{"formula": "In-Ga-Zn oxide (amorphous, 2:1:2 metal atomic ratio)", "case": "O atom (bonded to 3 In and 1 Zn; 3.06 Å from the defect) at an O vacancy holding one H (charge +1; as H on metal; the missing O was bonded to 2 In and 1 Zn; nearest metals In at 2.0 Å, Zn at 2.1 Å, In at 2.1 Å, Zn at 2.9 Å and Ga at 3.6 Å)", "xc": "r2SCAN meta-GGA", "remark": "not checked against measurements; a learned potential made the glass; without the cell's charged background, about 0.2 eV higher per unit of positive charge; with the core hole its sign may differ", "initial-state oxygen 1s core-electron binding energy minus its mean value in the film without defects [eV]": 0.33, "initial-state O 1s core-level binding energy shift relative to the same atom in the defect-free structure [eV]": 0.29}
{"formula": "In-Ga-Zn oxide (amorphous, 4:1:1 metal atomic ratio)", "case": "O atom (bonded to 3 In; 2.81 Å from the defect) at an O vacancy holding one H (charge -1; as H on metal; the missing O was bonded to 3 In; nearest metals In at 2.0 Å, In at 2.1 Å, In at 2.3 Å, In at 3.1 Å and In at 3.3 Å)", "xc": "r2SCAN meta-GGA", "remark": "not checked against measurements; a learned potential made the glass; metals trap two of the electrons, and in HSE06 such forms are almost never as stable as charge +1; includes a lasting rearrangement of the glass; without the cell's charged background, about 0.2 eV higher per unit of positive charge; with the core hole its sign may differ", "initial-state oxygen 1s core-electron binding energy minus its mean value in the film without defects [eV]": -0.41, "initial-state O 1s core-level binding energy shift relative to the same atom in the defect-free structure [eV]": -0.22}
{"formula": "indium gallium oxide (amorphous, 1 In per 5 Ga)", "case": "O atom (neighbours Ga at 1.84 Å (which has 4 O), Ga at 1.84 Å (4 O), Ga at 1.96 Å (5 O); 2.37 Å from the defect) at an O vacancy (charge +2; the missing O was bonded to 3 Ga; nearest metals Ga at 2.1 Å, Ga at 2.3 Å, Ga at 2.7 Å, Ga at 2.7 Å and Ga at 3.8 Å)", "xc": "r2SCAN meta-GGA", "remark": "not checked against measurements; a learned potential made the glass; without the cell's charged background, about 0.2 eV higher per unit of positive charge; with the core hole its sign may differ", "initial-state oxygen 1s core-electron binding energy minus its mean value in the film without defects [eV]": 0.49, "initial-state O 1s core-level binding energy shift relative to the same atom in the defect-free structure [eV]": 1.16}
{"formula": "In-Ga-Zn oxide (amorphous, 1:1:4 metal atomic ratio)", "case": "O atom (bonded to 2 In and 2 Zn; 2.95 Å from the defect) at interstitial H (charge +1; as a hydroxyl; nearest metals Zn at 2.4 Å, Zn at 2.5 Å, Zn at 2.5 Å, Zn at 2.7 Å and In at 3.2 Å)", "xc": "r2SCAN meta-GGA", "remark": "not checked against measurements; a learned potential made the glass; without the cell's charged background, about 0.2 eV higher per unit of positive charge; with the core hole its sign may differ", "initial-state oxygen 1s core-electron binding energy minus its mean value in the film without defects [eV]": 0.07, "initial-state O 1s core-level binding energy shift relative to the same atom in the defect-free structure [eV]": 0.08}